Calculations on a Ga atom (bonded to 4 O; 1.79 Å from the defect) at an O vacancy (charge +2; the missing O was bonded to 1 In and 2 Ga; nearest metals Ga at 1.8 Å, In at 2.1 Å, Ga at 2.6 Å, Ga at 3.2 Å and In at 3.3 Å) in amorphous InGaO_x (In/Ga = 1/2) with LAK on r²SCAN geometries (remark: such values missed their lab check; a learned potential made the glass; includes a lasting rearrangement of the glass) yield a C_Q(⁷¹Ga) of 19.8 MHz.

Calculations on a Ga atom (bonded to 4 O; 2.48 Å from the defect) at interstitial H (charge +1; as a hydroxyl; nearest metals Ga at 2.3 Å, Ga at 2.5 Å, Zn at 2.6 Å, Ga at 2.6 Å and Zn at 3.1 Å) in amorphous Ga-Zn oxide (Ga:Zn = 5:1) with r2SCAN (remark: such values missed their lab check; a learned potential made the glass) yield a C_Q(⁷¹Ga) of -11.1 MHz and an electric field gradient asymmetry parameter of 0.58.